DFT results

Sr2V2AsO3 (space group P4/nmm) by r2SCAN => largest atomic moment 1.37 μB, magnetisation 0.00 T, size of the spin polarisation at Fermi level 0.00 %, lead of parallel spins over the best other order -60.6 meV per magnetic atom
orthorhombic Ti2MnO5 (space group #63) by r2SCAN => largest atomic moment 3.96 μB, magnetisation 0.00 T, lead of parallel spins over the best other order -22 meV per magnetic atom
orthorhombic GaCr4B4 (space group #59) by r2SCAN => largest atomic moment 0.75 μB, magnetisation 0.00 T, size of the spin polarisation at Fermi level 0.00 %, lead of parallel spins over the best other order -31 meV per magnetic atom
orthorhombic CrBa4GeS8 (space group #26) by r2SCAN (remark: the magnetic order is undecided) => largest atomic moment 1.76 μB, magnetisation 0.06 T, lead of parallel spins over the best other order 0.0 meV per magnetic atom